## a-Ga2O3, reaction Ga-O + H2 → Ga-H + H-O of one molecule with one Ga-O bond, at a typical 1.87 Å bond making Ga–O–Ga angles of 111° and 121°, target Ga bonded to 4 O, leaving O to 3 Ga
r²SCAN on r²SCAN+rVV10 geometries results
remark: the same calculation in r2SCAN+rVV10 missed its lab check on reaction energies; a learned potential made the glass; other bonds change too; the search is unsure in glasses with a metal; reducing the cations instead may be far more favourable
reaction energy ΔE referenced to the isolated molecule and the bare glass, negative if favorable: 1.31 eV

## otherwise adsorbate-free Ge(001)-(2×1), reaction BCl* → B* + Cl* (decomposition of an adsorbed fragment; the group's Cl moves to a surface Ge atom that is two bonds from its site) bridging the two atoms of one dimer (Ge and Ge), surface cell area 2.56 nm²
HSE06-D3(BJ)//r²SCAN+rVV10 results
remark: not checked against measurements
ΔE_rxn: 0.13 eV

## elementary step HCOOH* → CHOH* + O* on O-covered Ru(0001) with 5.9 preadsorbed O atoms per nm², 1.02 nm² surface supercell
RPBE//rev-vdW-DF2 results
remark: not checked against measurements
surface reaction energy ΔE, each adsorbate in its own cell: 0.71 eV

## a-GeSe, reaction Ge-Se + HCl → Ge-Cl + H-Se of one molecule with one Ge-Se bond, attack on the Ge of an GeSe2 unit at one 2.55 Å bond chosen for a low saddle point, leaving Se shared by 2 Ge with a bridging angle of 107°
rev-vdW-DF2 on r²SCAN+rVV10 geometries results
remark: the same calculation in r2SCAN+rVV10 missed its lab check on reaction energies; a learned potential made the glass; the attacked bond doesn't fully break
reaction energy ΔE referenced to the isolated molecule and the bare glass, negative if favorable: 0.10 eV

## SiH3CH3* dissociation into SiH2CH3* and H* on the Si-terminated (112) surface of tetragonal MoSi2 with 6.5 preadsorbed Br atoms per nm², 1.24 nm² surface supercell
r²SCAN+rVV10//rev-vdW-DF2 results
remark: not checked against measurements; the surface itself rearranges; the layer rearranges into a higher form than its reference, and a lower one may exist; the layer has a lower arrangement that the search missed
surface reaction energy ΔE, each adsorbate in its own cell: -0.11 eV

## Al(acac)(CH3)2* = Al(CH3)2* + acac* over Cu(111), acac: acetylacetonate
rev-vdW-DF2 results
remark: this method puts whole depositions too far uphill
surface reaction energy ΔE, each adsorbate in its own cell: 1.52 eV

## CHC(O)CC(O)O* → CHC(O)CCO* + O* on Ir(100)
r²SCAN+rVV10//rev-vdW-DF2 results
remark: not checked against measurements
surface reaction energy ΔE, each adsorbate in its own cell: 0.43 eV

## Si46N32C26H28 model of a-SiCN:H at 21 at% H, reaction Si-H + HCl → Si-Cl + H2 of one molecule with one Si-H bond, lowest among the bonds of this kind examined
PBE0-D3(BJ) on r²SCAN+rVV10 geometries results
remark: the same calculation in r2SCAN+rVV10 missed its lab check on reaction energies; the glass is a bond-switching model; this glass's gap and easiest reactions may be those of defects
reaction energy E_rxn (w.r.t. the isolated molecule and bare glass, by-product outgassed, negative if downhill): -1.18 eV

## Al(N,N'-diisopropylacetamidinate)Cl2* → AlCl2* + N,N'-diisopropylacetamidinate* on Al-terminated Ni2Al3(10-11), iPr-amd: N,N'-diisopropylacetamidinate
r²SCAN+rVV10//rev-vdW-DF2 results
remark: this method puts whole depositions too far uphill
surface reaction energy ΔE, each adsorbate in its own cell: -0.33 eV

## Si(100) p(2×2) with buckled dimers and no adsorbates, reaction H2O → OH* + H* (dissociative adsorption), 1.18 nm² surface cell
RPBE//r²SCAN+rVV10 results
remark: not checked against measurements; the path was followed in a higher electronic state
relative energy of the product (non-interacting reactants taken as zero): -1.83 eV

## the reaction Al(CH3CH(CH2)CH3)2(Me-amd)* → Al(CH3CH(CH2)CH3)2* + Me-amd* on Al/Cu-terminated η2-CuAl(001) (axes b < c < a), Me-amd: N,N'-dimethylacetamidinate
RPBE//rev-vdW-DF2 results
remark: this method puts whole depositions too far uphill
surface reaction energy ΔE, each adsorbate in its own cell: -0.59 eV

## the reaction AlH2I* → AlHI* + H* on Al-terminated NiAl(100)
rev-vdW-DF2 results
remark: this method puts whole depositions too far uphill
surface reaction energy ΔE, each adsorbate in its own cell: -0.07 eV